Computed values

compound & space group & system & functional & remark & result \\
\hline
Ca5Cr3O12 & Pnma & - & r2SCAN & - & magnetic moment 0.20 μB/atom \\
SrPb3S4 & Pm-3m & neutral S monovacancy (V_S) & r2SCAN+rVV10 & - & change of the net moment by a vacancy 0.00 μB \\
Pd2Bi3Te & P-3m1 & - & r2SCAN+rVV10 & - & shear modulus 17 GPa; Young's modulus 46 GPa \\
lead(II) titanate (PbTiO3) & Amm2 & - & r2SCAN+rVV10 & - & surface energy of the lowest termination of the easiest face 0.66 J/m² \\
beta-sodium metagallate(010) & - & atoms: as cut & band alignment in G0W0 (on r2SCAN's bands) & - & ionisation energy by G0W0 8.39 eV; electron affinity by G0W0 2.56 eV \\
CuZn2(BC4N4)3(CN)4 & Cm & - & r2SCAN+rVV10 & - & formation energy 0.33 eV/atom \\
Y5ZrN6 & C2/m & interstitial B & r2SCAN & - & binding energy of one added B atom -3.25 eV; volume that one added B atom takes up 15.5 Å³; change of the cell's net moment with one B atom added 0.00 μB \\
Bi7Ta3O18 & P1 & - & HSE06 & - & theoretical least direct gap 3.88 eV \\
Mn2CoB2 & Cmmm & - & r2SCAN+rVV10 & - & volume 9.1 Å³/atom \\
L21 Pd2MnAl(110) & - & - & learned potential, on a structure that it relaxed and DFT didn't & - & adsorption energy of OH by a learned potential, on a structure that it relaxed and DFT didn't -0.77 eV; adsorption energy of CO by a learned potential, on a structure that it relaxed and DFT didn't -0.67 eV; adsorption energy of OH less that of CO by a learned potential, on a structure that it relaxed and DFT didn't -0.10 eV \\
FeNi4Pt4 & I4/mmm & (110) surface & r2SCAN & - & work function 5.18 eV \\
La3Ac(001) & I4/mmm & - & r2SCAN & - & surface energy 0.70 J/m2 \\
Be2Sn2AsP3 & C2 & (111) surface & r2SCAN+rVV10 & may be polar & surface energy 1.10 J/m2 \\
Mg3VIn8Sn4As16 & Cm & - & r2SCAN+rVV10 & - & density 5.11 g/cm³; energy above competing phases 45 meV/atom; cohesive energy 3.28 eV/atom; states at Fermi level 0.02 per eV per atom \\
PtC2O4N3H8Cl2 & P-1 & - & HSE06 & - & theoretical least direct gap 4.25 eV; theoretical band gap with spin-orbit coupling 4.23 eV \\
Sc10In3Te3 & P-62m & - & PBEsol & - & magnetic moment 0.00 μB/atom \\
Cs4K2Au & I4/mmm & - & r2SCAN & - & density 2.04 g/cm³; energy above competing phases 38 meV/atom; cohesive energy 1.20 eV/atom; states at Fermi level 0.87 per eV per atom \\
Sr2BeN2 & I4/mmm & - & HSE06 & - & theoretical least direct gap 1.84 eV; theoretical band gap with spin-orbit coupling 1.81 eV; density 4.11 g/cm³; energy above competing phases -8 meV/atom \\
BaY2NiO5 & Immm & - & r2SCAN+U & - & density 6.11 g/cm³; energy above competing phases 9 meV/atom \\
HfRuGa(11-21) & P-62m & - & the study of adsorption in HSE06 (starting from r2SCAN's structures) & on one of two sides that nearly tie & adsorption energy of H by HSE06 -1.098 eV \\
Zr27Ti9BN35 & Cm & NSP calculation & r2SCAN & - & volume 11.5 Å³/atom \\
Bi3Sb & R3m & - & r2SCAN+rVV10 & - & elongation of the equilibrium shape 1 \\
PbPtBr6 & C2/c & Tl on Pb's site & the study of a defect (r2SCAN+rVV10, against HSE06's band edges) & - & defect's formation energy in mid-gap, under the growth that favours it 0.68 eV \\
GaTi4N3H2 & P6_3/mmc & NSP calculation & r2SCAN & - & theoretical band gap 0.00 eV \\